formula & space group & method & enthalpy of formation [eV/atom] \\
\hline
tetragonal Ti9Mo3Al4 & No. 123 & r2SCAN meta-GGA & -0.32 \\